## O dangling bond (backed by one Al) with added H near the interface of amorphous Al2O3 on monolayer WSe2, 1.0 Å from interface 2 on the amorphous Al₂O₃ side
HSE06+D3(BJ) results
remark: one site in one model; shallow levels aren't counted; a lower structure may be missing
q (stable for all EF in the 1L-WSe₂ gap): 0.00 e